Calculated properties

Mg$_{3}$VO$_{4}$ (R$\bar{3}$m, #166); r2SCAN meta-GGA; volume: 9.4 Å³ per atom
CaNbF7 (Imma); HSE06 hybrid DFT; volume: 22.4 Å³ per atom